Simulation summary

crystal, symmetry, system, theory, result
Ca4AuZn, P4/mmm, "neutral Ar interstitial, 24-atom cell", r2SCAN+D3(BJ), average DOS within approximately ±0.4 eV of the Fermi level 0.695 states/eV per atom
Ca3Ga2O6, I4/mmm, -, r2SCAN+D3(BJ)-ATM, cell volume per atom 12 Å^3/atom